DFT results

- a free-standing (001) film of 6 cation layers cut from monoclinic (P21/c) Hf0.5Zr0.5O2, Hf and Zr in alternate planes, 2×1 cell, bare, doped with 1 Si for Hf per 53 Å² cell, dopants in the middle layers: r2SCAN+rVV10 (remark: not checked against measurements) mean change on doping in the bond vectors of cation layer 1 (counted from the face with the higher vacuum level before doping) 0.23 Å, mean change on doping in the bond vectors of cation layer 2 (counted from the face with the higher vacuum level before doping) 0.40 Å, mean change on doping in the bond vectors of cation layer 3 (counted from the face with the higher vacuum level before doping) 0.46 Å, mean change on doping in the bond vectors of cation layer 4 (counted from the face with the higher vacuum level before doping) 0.19 Å, mean change on doping in the bond vectors of cation layer 5 (counted from the face with the higher vacuum level before doping) 0.10 Å, mean change on doping in the bond vectors of cation layer 6 (counted from the face with the higher vacuum level before doping) 0.07 Å
- N_O defect in a-Ga-Zn-O (Ga/Zn = 2/1), mean over sites: HSE06 hybrid DFT (remark: a learned potential made the glass; not checked against measurements, and a related check on crystals missed; a single hole may be bound too weakly) effective correlation energy U 0.09 eV
- uncoated rutile-phase TiO2(110), ordered monolayer of the sulfonic acid C18H38O3S (R-SO3H → RSO3* + H*, R = octadecyl, H* on a surface anion), 3.49 molecules per nm², 2 per cell: r2SCAN+rVV10 on rev-vdW-DF2 geometries (remark: not checked against measurements; sensitive to the slab's thickness) reaction energy per molecule (from the uncoated surface and the gas, negative if favourable) -3.50 eV
- amorphous oxide of In and Zn in the atomic ratio 1:2, O atom (bonded to 2 In and 2 Zn; 3.87 Å from the defect) at an O vacancy holding one H (charge +1; as H on metal; the missing O was bonded to 3 In and 2 Zn; nearest metals Zn at 1.9 Å, In at 2.1 Å, In at 2.5 Å, In at 2.7 Å and Zn at 2.7 Å): r2SCAN meta-GGA (remark: not checked against measurements; a learned potential made the glass; without the cell's charged background, about 0.2 eV higher per unit of positive charge; with the core hole its sign may differ) initial-state O 1s binding-energy shift (relative to its element's mean in the defect-free film) 0.12 eV, initial-state O 1s binding-energy shift (relative to the same atom without the defect) 0.46 eV
- the gas-phase protolysis WH3(O)Cl + H2 → WH4(O) + HCl: PW6B95-D3(BJ)//ωB97X-D3(BJ) (remark: the same calculation in ωB97M-V missed its lab check on transition metals' reaction enthalpies) reaction enthalpy at 298 K 186.6 kJ/mol
- bare Ir(111) surface, ordered monolayer of the alcohol C18H38O (R-OH → RO* + ½ H2, R = octadecyl), 5.24 molecules per nm², 1 per cell: optB88-vdW on rev-vdW-DF2 geometries (remark: not checked against measurements; noisy by about 0.05 eV) work function of the uncoated surface 5.77 eV
- single Fe adatom at a type-A step edge (square microfacet) of Rh(111): transition-state theory on r2SCAN+rVV10 with PBEsol's prefactor (remark: this method missed its lab check on barriers; the slab's magnetism may be an artefact) rate per path of hopping along the step's foot (25 °C) 7900 s⁻¹, rate per path of hopping along the step's foot (100 °C) 480000 s⁻¹, rate per path of hopping along the step's foot (250 °C) 5.1e+07 s⁻¹, rate per path of hopping along the step's foot (400 °C) 6.8e+08 s⁻¹
- amorphous oxide of In and Ga in the atomic ratio 1:2, O atom (bonded to 1 In and 2 Ga; 2.63 Å from the defect) at interstitial H (charge -1; as a hydroxyl; nearest metals Ga at 2.5 Å, Ga at 2.6 Å, In at 2.8 Å, In at 3.0 Å and In at 3.1 Å): LAK on r2SCAN geometries (remark: such values missed their lab check; a learned potential made the glass; metals trap two of the electrons, and in HSE06 such forms are almost never as stable as charge +1; includes a lasting rearrangement of the glass) quadrupole coupling C_Q of ¹⁷O 5.16 MHz
- h-BN (space group P63/mmc), N on B's site, at the measured lattice, charge -1, spin 1/2, about Cs symmetry, nucleus: B with 3 N at 1.44 to 1.46 Å, 4.45 Å from the atom with the most spin, mean of 2 alike: HSE06 hybrid DFT (remark: a lower, rearranged state exists) quadrupole coupling eQVzz/h of ¹¹B 3.65 MHz, field-gradient asymmetry η 0.12, net spin on the atom (in its Voronoi cell) 0.002 electrons, net p spin on the atom (in its PAW sphere) 0.001 electrons
- 4H-SiC (space group P63mc), Be on Si's site next to Cl on C's site, in its lowest form at each charge: HSE06 hybrid DFT (remark: not checked against measurements) change in formation energy at a hydrostatic volume change of -1.5% (charge +1, Fermi level at the valence band top) 146 meV, change in formation energy at a hydrostatic volume change of +1.5% (charge +1, Fermi level at the valence band top) -148 meV, change in formation energy at -2% biaxial strain in the (001) plane (charge +1, Fermi level at the valence band top) 426 meV, change in formation energy at +2% biaxial strain in the (001) plane (charge +1, Fermi level at the valence band top) -293 meV, change in formation energy at -1% strain under uniaxial stress along [100] in the most favourable orientation (charge +1, Fermi level at the valence band top) 135 meV, change in formation energy at +1% strain under uniaxial stress along [100] in the most favourable orientation (charge +1, Fermi level at the valence band top) -43 meV
- hafnia (space group No. 29), Ta–H defect pair (Ta_Hf–H_i), charge -1, spin 1/2, about C1 symmetry, nucleus: Hf with 7 O at 2.04 to 2.25 Å, 3.4 Å from the atom with the most spin: r2SCAN on HSE06 geometries (remark: hardly checked against measurements for such a metal; the electron may be partly the host's own; the isotropic part lacks core polarization) isotropic ¹⁷⁷Hf hyperfine coupling a 19.4 MHz, axial ¹⁷⁷Hf hyperfine coupling b (A∥ = a + 2b) -0.57 MHz
- Ce-doped monoclinic HfO2 (P21/c) with 12.5% of cation sites substituted, clamped to the polar phase's (001) plane at 0% biaxial strain, in its own lowest orientation, one quasi-random Hf28Ce4O64 cell: r2SCAN meta-GGA (remark: not checked against measurements) energy relative to the polar Pca21 film -21.7 meV per formula unit